| Compound | Space group | System | Method | Result |
|---|---|---|---|---|
| SbS2 | C2/m, no. 12 | 2D form, 1 layer | HSE06+D3 | mean NN distance 2.305 angstrom; z_max − z_min of the atomic positions 2.904 angstrom; lattice parameter a 3.901 angstrom; lattice constant b 14.87 angstrom |
| PdAuAg | - | (100) thin film, about 9 Å thick (on the ordered crystal's own axes), with Cd for the outermost Ag | DFT (PBEsol) | mean NN distance 2.778 angstrom; z_max − z_min of the atomic positions 7.408 angstrom; nearest-neighbour distance from a substitution site to the rest of the slab 2.782 angstrom |
| Cs2Y2S3Te(11-20) surface | P3m1, no. 156 | 6.2 Å film | HSE06 hybrid DFT | mean NN distance 2.862 angstrom; extent of the slab's atomic coordinates along the surface normal 5.726 angstrom; shortest interatomic distance 2.568 angstrom |
| LaAgOSe | P4/nmm | (101) surface, 11.2 Å film | HSE06 hybrid DFT | mean NN distance 2.492 angstrom; extent of the slab's atomic coordinates along the surface normal 9.906 angstrom; shortest interatomic distance 2.199 angstrom |